Calculated properties

| Compound | Space group | Method | Intrinsic charge-carrier density (ni, 300 K) [per cm³] | Intrinsic charge-carrier density (ni, 600 K) [per cm³] | Intrinsic charge-carrier density (ni, 900 K) [per cm³] |
|---|---|---|---|---|---|
| cubic Sc3SnB | Pm-3m, No. 221 | HSE06 + spin-orbit coupling | 1.9e+20 | 3.1e+20 | 4.4e+20 |